Calculated properties

crystal & space group & theory & result \\
\hline
monoclinic Fe$_5$O$_2$F$_8$ & P2$_1$ & r²SCAN+U & mean atoms-in-molecules (AIM) charge on Fe 1.76 e; mean atoms-in-molecules (AIM) charge on O -1.21 e; mean atoms-in-molecules (AIM) charge on F -0.80 e \\
tetragonal BiSn$_3$Ir$_4$Sr$_2$ & P$\bar{4}$m2 & r²SCAN & mean atoms-in-molecules (AIM) charge on Sr 1.44 e; mean atoms-in-molecules (AIM) charge on Ir -1.20 e; mean atoms-in-molecules (AIM) charge on Sn 0.52 e; mean atoms-in-molecules (AIM) charge on Bi 0.35 e \\
triclinic OsCoYb$_2$O$_6$ & P$\bar{1}$ & r²SCAN+U & mean atoms-in-molecules (AIM) charge on Yb 1.95 e; mean atoms-in-molecules (AIM) charge on Co 1.42 e; mean atoms-in-molecules (AIM) charge on Os 2.23 e; mean atoms-in-molecules (AIM) charge on O -1.26 e \\
La3Cu2In7 & R-3m & r²SCAN & mean atoms-in-molecules (AIM) charge on La 1.25 e; mean atoms-in-molecules (AIM) charge on Cu -0.43 e; mean atoms-in-molecules (AIM) charge on In -0.41 e \\
tetragonal ZnCo$_2$Nb$_2$ & P4/mbm & r²SCAN & mean atoms-in-molecules (AIM) charge on Nb 1.05 e; mean atoms-in-molecules (AIM) charge on Co -0.96 e; mean atoms-in-molecules (AIM) charge on Zn -0.17 e \\
TiIrO4 & Cmmm & r²SCAN & mean atoms-in-molecules (AIM) charge on Ti 2.34 e; mean atoms-in-molecules (AIM) charge on Ir 1.88 e; mean atoms-in-molecules (AIM) charge on O -1.05 e \\
monoclinic Cs$_2$TeS$_4$ & C2/m & r²SCAN+rVV10 & mean atoms-in-molecules (AIM) charge on Cs 0.81 e; mean atoms-in-molecules (AIM) charge on Te 0.50 e; mean atoms-in-molecules (AIM) charge on S -0.53 e \\
Ta5Nb4Rh2 & C2/m & r²SCAN & mean atoms-in-molecules (AIM) charge on Ta 0.23 e; mean atoms-in-molecules (AIM) charge on Nb 0.38 e; mean atoms-in-molecules (AIM) charge on Rh -1.33 e \\
monoclinic Co$_2$O$_7$C$_2$ & C2 & r²SCAN+U & mean atoms-in-molecules (AIM) charge on Co 1.73 e; mean atoms-in-molecules (AIM) charge on C 2.39 e; mean atoms-in-molecules (AIM) charge on O -1.18 e \\
monoclinic Ca$_3$Cs$_2$Cl$_8$ & C2/m & r²SCAN+rVV10 & mean atoms-in-molecules (AIM) charge on Cs 0.88 e; mean atoms-in-molecules (AIM) charge on Ca 1.60 e; mean atoms-in-molecules (AIM) charge on Cl -0.82 e \\
orthorhombic Ga$_2$Nb$_3$Ta & Cmmm & r²SCAN & mean atoms-in-molecules (AIM) charge on Ta 0.14 e; mean atoms-in-molecules (AIM) charge on Nb 0.48 e; mean atoms-in-molecules (AIM) charge on Ga -0.79 e \\
orthorhombic Sn$_2$NpMnS$_5$ & Cmc2$_1$ & r²SCAN+rVV10 & mean atoms-in-molecules (AIM) charge on Mn 1.21 e; mean atoms-in-molecules (AIM) charge on Np 2.01 e; mean atoms-in-molecules (AIM) charge on Sn 1.08 e; mean atoms-in-molecules (AIM) charge on S -1.07 e \\